Simulation summary

low-density a-InGaZnO4 model with ρ = 5.24 g·cm⁻³, O atom (bonded to 2 Ga and 1 Zn at 1.83 to 1.95 Å), defect-free, melt-quenched sample 3
functional: r2SCAN
remark: such values missed their lab check; a learned potential made the glass
quadrupole coupling C_Q of ¹⁷O: 3.85 MHz
field-gradient asymmetry η: 0.65